{"compound": "Y2FeNi9", "space_group": "Cmmm", "method": "DFT-r2SCAN", "E_form [eV atom⁻¹]": -0.28}
{"compound": "C14H7N4O12Rb", "space_group": "P-1", "method": "r²SCAN+rVV10", "E_form [eV atom⁻¹]": -0.36}